Simulation summary

B3LYP-D4/C-PCM run on TS2 for Si–N bond cleavage in SiF₃–NHSiH₃ (silicon nitride cluster model) by OH⁻ in water, 6 further explicit waters, etchant at 1 mol/L, associative path; at this point: Si-O forms finished: d(Si–N) for the bond to the leaving group = 1.778 Å, absolute value of the imaginary frequency = 58 cm^-1, incipient Si–O bond length = 2.776 Å, attack angle relative to the bond to the leaving group = 88 deg
B3LYP-D4/C-PCM run on TS2 for Si–N bond cleavage in Si(OH)₃–NHSiH₃ (silicon nitride cluster model) by HF₂⁻ in water, 1 further explicit water, etchant at 1 mol/L, associative path; at this point: 2 H transfers finished: d(Si–N) for the bond to the leaving group = 1.826 Å, absolute value of the imaginary frequency = 1112 cm^-1
ωB97X-D3(BJ) run on gas-phase Nb(N(CH₃)₂)5/Si₂H₆ silylation transition state leading to Nb(N(CH₃)₂)4(SiH₃) + SiH₃N(CH₃)₂, along the singlet reaction coordinate finished: d(Si–N) of the forming bond = 1.95 Å, Mayer bond order of the incipient Si···N bond = 0.57
B3LYP-D4/C-PCM run on intermediate II of the aqueous-phase cleavage of Si–N in Si(NHSiH₃)(OH)₂–NHSiH₃ (silicon nitride cluster) by H₃PO₄ together with H₃O⁺, 3 further explicit waters, etchant at 1 mol/L, its parts already together, associative path; at this point: adduct finished: d(Si–N) for the bond to the leaving group = 2.010 Å
B3LYP-D4/C-PCM run on third transition state in the aqueous cleavage of the Si-N bond of Si(NH2)(OH)2-N(SiH3)2 (a cluster model of silicon nitride) by HO2⁻ (keeping its O-O bond), 3 further explicit waters, etchant at 1 mol/L, associative path; at this point: Si-O forms finished: d(Si–N) for the bond to the leaving group = 1.792 Å, absolute value of the imaginary frequency = 108 cm^-1, incipient Si–O bond length = 2.599 Å, attack angle relative to the bond to the leaving group = 171 deg
B3LYP-D4/C-PCM run on third transition state for Si–N bond cleavage in SiF₃-NHCH₃ (SiCN cluster model) by HF in water, 3 further explicit waters, etchant at 1 mol/L, associative path; at this point: Si-O forms finished: d(Si–N) for the bond to the leaving group = 1.908 Å, absolute value of the imaginary frequency = 79 cm^-1, incipient Si–O bond length = 3.036 Å, attack angle relative to the bond to the leaving group = 68 deg
B3LYP-D4/C-PCM run on transition state 2 in the aqueous-phase scission of the Si-N bond of Si(CH₃)(NH₂)₂-NHSiH₃, a cluster model of SiCN, by the HF₂⁻ anion accompanied by NH₄⁺, 3 further explicit waters, etchant at 1 mol/L, its parts already together, associative path; at this point: H transfer finished: d(Si–N) for the bond to the leaving group = 1.732 Å, absolute value of the imaginary frequency = 1038 cm^-1
B3LYP-D4/C-PCM run on seventh transition state in the aqueous cleavage of the Si-N bond of Si(NH2)3-N(SiH3)2 (a cluster model of silicon nitride) by HF with H3PO4, 3 further explicit waters, etchant at 1 mol/L, its parts already together, associative path; at this point: Si-O breaks finished: d(Si–N) for the bond to the leaving group = 1.739 Å, absolute value of the imaginary frequency = 48 cm^-1